Simulation summary

## hexagonal La2O3 in P-3m1, Hf–Y complex (Hf_La–Y_La), charge 0, spin 1/2, about C1 symmetry, nucleus: La with 7 O at 2.34 to 2.67 Å, 6.59 Å from the atom with the most spin
r2SCAN on HSE06 geometries results
remark: the isotropic part lacks core polarization
isotropic part of the ¹³⁹La hyperfine tensor: 18.0 MHz
lanthanum-139 axial hyperfine parameter b (with A∥ = a + 2b): -0.44 MHz